{"formula": "ZrSnGe2", "sg": "#25", "xc": "r2SCAN", "magnetic moment [μB/atom]": 0.00}
{"formula": "MnTaNb2S6", "sg": "#182", "xc": "r2SCAN+rVV10", "magnetic moment [μB/atom]": 0.43}
{"formula": "Fe6Pd", "sg": "#12", "xc": "r2SCAN", "magnetic moment [μB/atom]": 2.46}
{"formula": "CsAg2F6", "sg": "P4/m", "xc": "r2SCAN", "magnetic moment [μB/atom]": 0.00}
{"formula": "AgGaSn7", "sg": "P-43m", "xc": "r2SCAN+rVV10", "magnetic moment [μB/atom]": 0.00}
{"formula": "HfTiReAu", "sg": "#129", "xc": "r2SCAN", "magnetic moment [μB/atom]": 0.00}
{"formula": "Ce2Al7", "sg": "#74", "xc": "r2SCAN", "magnetic moment [μB/atom]": 0.00}
{"formula": "LiMg2Fe3O4(BO3)2", "sg": "#55", "xc": "r2SCAN+U", "magnetic moment [μB/atom]": 0.00}
{"formula": "Co2Ga3", "sg": "#75", "xc": "r2SCAN", "magnetic moment [μB/atom]": 0.00}
{"formula": "Gd2Ni2O5", "sg": "P21/m", "xc": "r2SCAN", "magnetic moment [μB/atom]": 0.00}
{"formula": "MnCoNi2Ge2", "sg": "P3m1", "xc": "r2SCAN", "magnetic moment [μB/atom]": 0.00}
{"formula": "Hf3N2", "sg": "#139", "xc": "r2SCAN", "magnetic moment [μB/atom]": 0.00}
{"formula": "TiTa2N2", "sg": "#166", "xc": "r2SCAN", "magnetic moment [μB/atom]": 0.00}
{"formula": "AgCu2AsO4", "sg": "#114", "xc": "r2SCAN+rVV10", "magnetic moment [μB/atom]": 0.00}
{"formula": "Cr2Ga3Si", "sg": "#12", "xc": "r2SCAN", "magnetic moment [μB/atom]": 0.16}
{"formula": "NiC", "sg": "R-3m", "xc": "r2SCAN+rVV10", "remark": "the magnetic order is undecided", "magnetic moment [μB/atom]": 0.35}
{"formula": "Al2N", "sg": "Pmn21", "xc": "r2SCAN", "magnetic moment [μB/atom]": 0.00}
{"formula": "LaYFe2Rh2GeSi3", "sg": "#99", "xc": "r2SCAN", "magnetic moment [μB/atom]": 0.00}
{"formula": "Ag2GaAlO4", "sg": "#11", "xc": "r2SCAN", "magnetic moment [μB/atom]": 0.00}
{"formula": "SrCoSc2S6", "sg": "#12", "xc": "r2SCAN", "remark": "the magnetic order is undecided", "magnetic moment [μB/atom]": 0.05}
{"formula": "LaFeN2", "sg": "#122", "xc": "r2SCAN", "magnetic moment [μB/atom]": 0.00}
{"formula": "ScZn2Ga", "sg": "Cmcm", "xc": "r2SCAN", "magnetic moment [μB/atom]": 0.00}
{"formula": "SrCaSc2O5", "sg": "C2/m", "xc": "r2SCAN", "magnetic moment [μB/atom]": 0.00}
{"formula": "Mn2NiGe2", "sg": "#187", "xc": "r2SCAN", "magnetic moment [μB/atom]": 0.00}
{"formula": "CsKCu4F12", "sg": "#119", "xc": "r2SCAN", "magnetic moment [μB/atom]": 0.00}
{"formula": "AlB8", "sg": "#14", "xc": "r2SCAN", "magnetic moment [μB/atom]": 0.00}
{"formula": "MgAuInSe2", "sg": "#156", "xc": "r2SCAN+rVV10", "magnetic moment [μB/atom]": 0.00}
{"formula": "NiHfTe4", "sg": "#194", "xc": "r2SCAN+rVV10", "magnetic moment [μB/atom]": 0.00}
{"formula": "W3O5", "sg": "#63", "xc": "r2SCAN", "remark": "the magnetic order is undecided", "magnetic moment [μB/atom]": 0.00}
{"formula": "RuIrSn6", "sg": "#85", "xc": "PBEsol", "magnetic moment [μB/atom]": 0.00}
{"formula": "LaAl4Si3", "sg": "#14", "xc": "r2SCAN", "magnetic moment [μB/atom]": 0.00}
{"formula": "YIn2N3", "sg": "#164", "xc": "r2SCAN", "magnetic moment [μB/atom]": 0.00}